First-principles data

| Compound | Case | Theory | Remark | Adsorption energy before reaction (negative if bound) [eV] | Reaction energy (from the separated reactants to the separated products) [eV] | Reaction energy (from the separated reactants to the adsorbed products, before desorption) [eV] | Desorption energy of the gaseous product [eV] |
|---|---|---|---|---|---|---|---|
| Si(111) covered by 1 ML H (one per top Si atom) | etch step (*Si)SiCl3 + HF(g) → *SiH + SiCl3F(g) (HF breaking the last Si-Si back bond), 1.15 nm² surface cell | rev-vdW-DF2//r2SCAN+rVV10 | not checked against measurements | -0.19 | -0.86 | -1.02 | 0.15 |